At the DFT (PBEsol) level, ScAgCsFrCl6 in F-43m, No. 216 shows a hole effective mass (harmonic mean over directions) of 0.847 m_0, a G_VRH of 11.44 GPa, an E_Hill of 30.68 GPa, a C11 of 46.36 GPa and a C12 of 25.07 GPa. According to AM05, Cs4OI2 in I4/mmm, No. 139 (remark: doubtful) has a hole effective mass (harmonic mean over directions) of 1.105 m_0. According to r2SCAN meta-GGA, Cd2Zn2Se3Te in Cm has a hole effective mass (harmonic mean over directions) of 0.248 m_0. At the DFT (PBEsol) level, BaSr5O6 in P-62m shows a hole effective mass (harmonic mean over directions) of 0.783 m_0, a G_VRH of 43.70 GPa, an E_Hill of 112.2 GPa, a highest Γ-point phonon frequency of the simulation cell of 465.3 cm^-1, a mixing energy relative to BaO and SrO in the P63/mmc structure of 10.93 meV/atom and a Poisson's ratio (Hill) of 0.284. According to PBEsol+SOC, CdNiC2O6 in R-3 (remark: doubtful) has a hole effective mass (harmonic mean over directions) of 2.314 m_0. At the rVV10 level, PNO2F6 in C2/m, No. 12 (remark: doubtful) shows a hole effective mass (harmonic mean over directions) of 9.066 m_0. At the HSE06 hybrid DFT level, Rb2ZrF4Cl2 in C2/m (remark: doubtful) shows a hole effective mass (harmonic mean over directions) of 7.160 m_0. At the DFT (PBEsol) level, Cd2Mg2SSe2Te in Amm2, No. 38 shows a hole effective mass (harmonic mean over directions) of 0.332 m_0, a G_VRH of 14.84 GPa, an E_Hill of 40.30 GPa, a Poisson's ratio (Hill) of 0.358 and a vL (polycrystal) of 3.893 km/s. At the r2SCAN meta-GGA level, TlK2AsBr6 in R3, No. 146 shows a hole effective mass (harmonic mean over directions) of 0.291 m_0. According to DFT (PBEsol), AlSc2In2N5 in R3m, No. 160 has a hole effective mass (harmonic mean over directions) of 0.562 m_0. At the LAK level, Sn3Pt4Ti4Si in P-43m, No. 215 shows a hole effective mass (harmonic mean over directions) of 0.684 m_0. According to AK13, HfZrSn2O8 in C2 has a hole effective mass (harmonic mean over directions) of 2.390 m_0. According to r2SCAN meta-GGA, In2ScBN4 in C2/m, No. 12 (remark: doubtful) has a hole effective mass (harmonic mean over directions) of 0.643 m_0. At the r2SCAN meta-GGA level, ZnCdHg2S4 in I-4 shows a hole effective mass (harmonic mean over directions) of 0.232 m_0, a highest Γ-point phonon frequency of the simulation cell of 298.9 cm^-1 and a mixing energy relative to CdHgS2 and ZnHgS2 in the I-42d structure of 2.550 meV/atom. At the r²SCAN+D3(BJ) level, Na2BaSrSb2 in P-4m2 shows a hole effective mass (harmonic mean over directions) of 1.085 m_0. At the SOGGA11 level, GaAlCaSe4 in Ama2, No. 40 (remark: doubtful) shows a hole effective mass (harmonic mean over directions) of 0.618 m_0. At the MGGAC level, Ba3As3P3N8O6 in P1, No. 1 shows a hole effective mass (harmonic mean over directions) of 1.749 m_0. According to DFT (PBEsol), Hg3Te2I2 in I2_13, No. 199 has a hole effective mass (harmonic mean over directions) of 0.791 m_0. According to r2SCAN meta-GGA, Cd4Mg2Se3STe2 in P1, No. 1 has a hole effective mass (harmonic mean over directions) of 0.363 m_0, a G_VRH of 15.47 GPa, an E_Hill of 41.89 GPa, a highest Γ-point phonon frequency of the simulation cell of 324.4 cm^-1, a mixing energy relative to MgCd2S2Te and MgCd2Se2Te in the Imm2 structure of 1.303 meV/atom and a Poisson's ratio (Hill) of 0.354. At the r2SCAN meta-GGA level, Y3Ag4InO8 in R-3m (remark: doubtful) shows a hole effective mass (harmonic mean over directions) of 3.218 m_0. At the r²SCAN+SOC level, RbCsTeF6 in P3, No. 143 (remark: doubtful) shows a hole effective mass (harmonic mean over directions) of 7.026 m_0. At the MS-PBEl level, CuYTeS in Cm, No. 8 shows a hole effective mass (harmonic mean over directions) of 0.309 m_0 and a mixing energy relative to YCuS2 and YCuTe2 in the P3m1 structure of 40.57 meV/atom. According to r2SCAN meta-GGA, InCd2AgSe4 in I-42m, No. 121 has a hole effective mass (harmonic mean over directions) of 0.220 m_0. At the DFT (PBEsol) level, SnGa2MgO6 in R3, No. 146 shows a hole effective mass (harmonic mean over directions) of 1.638 m_0, a G_VRH of 83.56 GPa, an E_Hill of 217.4 GPa, a C11 of 323.8 GPa and a C12 of 147.4 GPa. According to GLLB-SC, ZnTiN2 in P3m1 has a hole effective mass (harmonic mean over directions) of 0.420 m_0. At the r²SCAN+D3(BJ)-ATM level, Lu3O4Br in P4/mmm, No. 123 shows a hole effective mass (harmonic mean over directions) of 1.179 m_0. According to MGGAC, Sn2ScLiO6 in R3, No. 146 (remark: doubtful) has a hole effective mass (harmonic mean over directions) of 3.611 m_0. At the HSE06 hybrid DFT level, AlInCaCl5F in P1, No. 1 shows a hole effective mass (harmonic mean over directions) of 1.009 m_0 and a mixing energy relative to CaInAlF6 and CaInAlCl6 in the P312 structure of -6.302 meV/atom. According to DFT-LDA, BaPbSe2 in P4/mmm (remark: doubtful) has a hole effective mass (harmonic mean over directions) of 0.157 m_0. At the TASK level, GeHfO4 in Cmmm, No. 65 shows a hole effective mass (harmonic mean over directions) of 1.887 m_0. At the DFT (PBEsol) level, AlInS2 in Cc, No. 9 shows a hole effective mass (harmonic mean over directions) of 0.495 m_0, a G_VRH of 20.49 GPa, an E_Hill of 51.51 GPa, a Poisson's ratio (Hill) of 0.257 and a vL (polycrystal) of 4.107 km/s. At the DFT (PBEsol) level, Zn2Mg3Se5 in R-3m, No. 166 shows a hole effective mass (harmonic mean over directions) of 0.552 m_0, a G_VRH of 38.05 GPa, an E_Hill of 96.83 GPa, a C11 of 123.8 GPa and a C12 of 48.15 GPa.